| crystal | system | theory | remark | log10(kf/s⁻¹) at 200 °C | log10(kf/s⁻¹) at 300 °C | log10(kf/s⁻¹) at 400 °C | log10 of the reverse rate coefficient in s⁻¹ per surface site at 300 °C, for unit coverages of the reacting species |
|---|---|---|---|---|---|---|---|
| SiH2I2* → SiHI2* + H* on CoSi2(111), Si-terminated, 1.8 PF3 nm⁻² precoverage | slab area 1.12 × 10⁻¹⁴ cm² per cell | harmonic transition-state theory on optB88-vdW//rev-vdW-DF2 | the same calculation in rev-vdW-DF2 missed its lab check on clean surfaces' barriers | 6.9 | 7.9 | 8.6 | 1.3 |